Simulation summary

compound; symmetry; system; method; remark; result
beta-Si3N4; -; Sr_Si defect, 1×10²⁰ cm⁻³ defects in the -2 charge state, Sr displaced on relaxation into an interstitial–vacancy-like pair, without phonon–carrier scattering; HSE06 (partly with r²SCAN force constants) + T-matrix and Boltzmann transport; "the same calculation in r2SCAN missed its lab check on dopants that give free carriers; this method makes the pure crystal's conductivity far too high"; "mean phonon-defect scattering rate from the mass change alone (2 THz) 0.69 ns⁻¹; mean phonon-defect scattering rate from the mass change alone (3 THz) 5.9 ns⁻¹; mean phonon-defect scattering rate from the mass change alone (4 THz) 20 ns⁻¹; mean phonon-defect scattering rate from the mass change alone (6 THz) 140 ns⁻¹; mean phonon-defect scattering rate from the mass change alone (8 THz) 87 ns⁻¹; mean phonon-defect scattering rate from the mass change alone (12 THz) 58 ns⁻¹"
B4 ZnO; -; Cu_Zn defect, defect charge +1, spin moment 2 μB, concentration 1·10²⁰ cm⁻³, neglecting scattering by free electrons and holes; PBEsol (partly with r²SCAN force constants) + T-matrix and Boltzmann transport; "the same calculation in r2SCAN missed its lab check on dopants that give free carriers; leaves out scattering by the defect's spin or reorientation; the change in the bonds probably reaches beyond the atoms calculated; from a small supercell, whose images affect the defect strongly; sensitive to a small gap between the defect's levels"; "mean phonon-defect scattering rate from the mass change alone (1.5 THz) 0.00084 ns⁻¹; mean phonon-defect scattering rate from the mass change alone (2 THz) 0.0032 ns⁻¹; mean phonon-defect scattering rate from the mass change alone (3 THz) 0.045 ns⁻¹; mean phonon-defect scattering rate from the mass change alone (4 THz) 0.065 ns⁻¹"
rhombohedral ZnInGaO4; R3m; Er_Zn defect, ordered host, 1×10²⁰ defects per cm³ in charge state +1, excluding free-carrier scattering; PBEsol (partly with r²SCAN force constants) + T-matrix and Boltzmann transport; "the same calculation in r2SCAN missed its lab check on dopants that give free carriers; the real, disordered material conducts heat much less well"; mean phonon-defect scattering rate from the mass change alone (1.5 THz) 2.9 ns⁻¹
ZnTe; F-43m; Si on Zn's site, neutral, Si relaxed off the site, like an interstitial beside a vacancy, 1e20 defects/cm³; r²SCAN + T-matrix and Boltzmann transport; this method missed its lab check; "mean phonon-defect scattering rate from the mass change alone (0.5 THz) 0.0077 ns⁻¹; mean phonon-defect scattering rate from the mass change alone (1 THz) 0.19 ns⁻¹; mean phonon-defect scattering rate from the mass change alone (1.5 THz) 2.4 ns⁻¹; mean phonon-defect scattering rate from the mass change alone (2 THz) 9.7 ns⁻¹"